First-principles data

When interstitial O in HfO2 in Pca21 (net spin 1 μB at charge +1 and 0 μB at charge 0) is calculated with r2SCAN meta-GGA (remark: one charge is never the lowest (negative U); this method missed its lab check), the (1+/0) charge transition level above the VBM is 0.15 eV and the (1+/0) charge transition level below the CBM is 4.79 eV.